Calculated properties

free-standing (101) slab of tetragonal (P42/nmc) ZrO2 with 5 cation layers, indexed with a = 3.6 Å, b = 3.6 Å, c = 5.2 Å, coverage of 3 NH3 per 45 Å² on each surface by r2SCAN+rVV10 (remark: not checked against measurements; it may have no barrier to the lower form; only metastable) -> mean bond length of O bound to 3 cations (at the surface) 2.12 Å, mean Bader charge of O bound to 3 cations (at the surface) -1.33 e, mean bond length of O bound to 4 cations (at the surface) 2.20 Å, mean Bader charge of O bound to 4 cations (at the surface) -1.34 e, mean bond length of OH bound to 2 cations (at the surface) 2.22 Å, mean Bader charge of OH bound to 2 cations (at the surface) -0.74 e
free-standing (101) slab of tetragonal (P42/nmc) HfO2 with 5 cation layers, Miller indices referred to a 3.6 × 3.6 × 5.2 Å cell, clean surface by r2SCAN+rVV10 (remark: not checked against measurements; it may have no barrier to the lower form; only metastable) -> mean bond length of O bound to 3 cations (at the surface) 2.22 Å, mean Bader charge of O bound to 3 cations (at the surface) -1.34 e, mean bond length of O bound to 4 cations (at the surface) 2.19 Å, mean Bader charge of O bound to 4 cations (at the surface) -1.33 e
substrate-free Hf0.5Zr0.5O2 film 5 cation layers thick, cut parallel to the (211) plane of the antipolar Pbca crystal, indices defined for lattice constants 10.0, 5.2, 5.1 Å, hafnium and zirconium occupying alternate planes, double-sided adsorption with 8 H2O per side in a 90 Å² cell by r2SCAN+rVV10 (remark: not checked against measurements; some molecules are loosely bound and turn easily; sensitive to the arrangement of H) -> mean bond length of O bound to 3 cations (at the face with the higher vacuum level) 2.11 Å, mean Bader charge of O bound to 3 cations (at the face with the higher vacuum level) -1.31 e, mean bond length of O bound to 4 cations (at the face with the higher vacuum level) 2.17 Å, mean Bader charge of O bound to 4 cations (at the face with the higher vacuum level) -1.34 e, mean bond length of OH bound to 1 cation (at the face with the higher vacuum level) 2.15 Å, mean Bader charge of OH bound to 1 cation (at the face with the higher vacuum level) -0.70 e